At the r2SCAN level, C₆H₄BO₂Br (C2/c, No. 15) shows a density of 1.86 g/cm³, an energy above competing phases of 234 meV/atom and a cohesive energy of 5.30 eV/atom. At the r2SCAN level, Mn13Fe3 (Amm2) shows a density of 6.79 g/cm³, an energy above competing phases of 45 meV/atom, a cohesive energy of 3.45 eV/atom and a states at Fermi level of 0.65 per eV per atom. According to r2SCAN, RbGa3 (I-4m2) has a density of 4.94 g/cm³, an energy above competing phases of -50 meV/atom and a cohesive energy of 2.54 eV/atom. According to r2SCAN+U, V₃BO₆ (Pnma, No. 62) has a density of 4.46 g/cm³ and an energy above competing phases of -3 meV/atom. According to r2SCAN, Na2NiH5 (P4/mmm) has a density of 2.21 g/cm³, an energy above competing phases of -6 meV/atom, a cohesive energy of 2.56 eV/atom and a states at Fermi level of 0.08 per eV per atom. At the r2SCAN level, Ta₂NbOs (Fm-3m, No. 225) shows a density of 16.08 g/cm³, an energy above competing phases of 3 meV/atom, a cohesive energy of 7.98 eV/atom and a states at Fermi level of 0.45 per eV per atom. According to r2SCAN, CaPd7 (Fm-3m) has a density of 10.32 g/cm³, an energy above competing phases of 3 meV/atom, a cohesive energy of 4.13 eV/atom and a states at Fermi level of 1.45 per eV per atom. At the r2SCAN+D4 level, Ge₅Te₆ (C2/m, No. 12) (non-spin-polarized) shows a density of 6.31 g/cm³ and a states at Fermi level of 0.546 per eV per atom. At the r2SCAN+rVV10 level, Rb₂TeS₄ (C2, No. 5) shows a density of 3.05 g/cm³, an energy above competing phases of 106 meV/atom and a cohesive energy of 3.00 eV/atom. At the r2SCAN level, Nb₂Pt₃ (Immm, No. 71) shows a density of 15.95 g/cm³, an energy above competing phases of 21 meV/atom, a cohesive energy of 6.71 eV/atom and a states at Fermi level of 0.56 per eV per atom. At the r2SCAN level, CuNb₂CS₂ (P3m1, No. 156) shows a density of 6.13 g/cm³, an energy above competing phases of 36 meV/atom, a cohesive energy of 5.90 eV/atom and a states at Fermi level of 0.25 per eV per atom. According to r2SCAN, AgCd₂AlTe₄ (I-42m, No. 121) has a density of 5.48 g/cm³, an energy above competing phases of 1 meV/atom and a cohesive energy of 2.71 eV/atom. At the r2SCAN level, Nb5Ga3H (I4/mcm) (no spin) shows a density of 8.16 g/cm³, a cohesive energy of 5.23 eV/atom and a states at Fermi level of 0.384 per eV per atom. At the r2SCAN level, TiNiP (Pnma, No. 62) shows a density of 6.19 g/cm³, an energy above competing phases of -111 meV/atom, a cohesive energy of 5.37 eV/atom and a states at Fermi level of 0.62 per eV per atom. At the r2SCAN level, CuInSiS₄ (I-4, No. 82) shows a density of 3.64 g/cm³, an energy above competing phases of -7 meV/atom and a cohesive energy of 3.95 eV/atom. According to r2SCAN, Gd5Y3O12 (I212121) has a density of 6.69 g/cm³, an energy above competing phases of 0 meV/atom and a cohesive energy of 7.11 eV/atom. According to r2SCAN, Fe₈Co₂Ge (C2/m, No. 12) has a density of 8.18 g/cm³, an energy above competing phases of 35 meV/atom, a cohesive energy of 4.69 eV/atom and a states at Fermi level of 0.40 per eV per atom. According to r2SCAN, Ta₅N₆ (P6₃/mcm, No. 193) has a density of 13.53 g/cm³, an energy above competing phases of 17 meV/atom, a cohesive energy of 7.50 eV/atom and a states at Fermi level of 0.35 per eV per atom. According to r2SCAN, Ca₂LaTaO₆ (P2₁, No. 4) has a density of 6.04 g/cm³, an energy above competing phases of -16 meV/atom and a cohesive energy of 6.76 eV/atom. According to r2SCAN, Fe₁₃Pt₃ (Pm-3m, No. 221) has a density of 10.74 g/cm³, an energy above competing phases of 9 meV/atom, a cohesive energy of 5.02 eV/atom and a states at Fermi level of 0.46 per eV per atom. Measurements on PuGa3 (P63/mmc) find a density of 9.48 g/cm³ (Ni3Sn type, X-ray). At the r2SCAN level, hexagonal PuGa₃ shows a density of 9.65 g/cm³, an energy above competing phases of -10 meV/atom, a cohesive energy of 3.41 eV/atom and a states at Fermi level of 0.67 per eV per atom. When Na2O (Fm-3m) is measured, the density is 2.36 g/cm³. According to r2SCAN+U, antifluorite Na₂O (non-spin-polarized) has a density of 2.48 g/cm³. At the r2SCAN+rVV10 level, ZnGaAsS (R3m, No. 160) shows a density of 4.78 g/cm³, an energy above competing phases of 41 meV/atom and a cohesive energy of 3.38 eV/atom. According to r2SCAN, CaGa₂ (P6₃/mmc, No. 194) (non-spin-polarized) has a density of 4.73 g/cm³, a cohesive energy of 3.19 eV/atom and a states at Fermi level of 0.092 per eV per atom. According to r2SCAN, Cs₃OBr (P6₃/mmc, No. 194) has a density of 4.34 g/cm³, an energy above competing phases of -28 meV/atom and a cohesive energy of 2.76 eV/atom. According to r2SCAN, Th5AsP4 (Immm) has a density of 8.80 g/cm³, an energy above competing phases of 5 meV/atom, a cohesive energy of 6.32 eV/atom and a states at Fermi level of 0.61 per eV per atom. According to r2SCAN, Sr₂HgP₂ (I4/mmm, No. 139) has a density of 4.67 g/cm³, an energy above competing phases of 22 meV/atom and a cohesive energy of 3.15 eV/atom.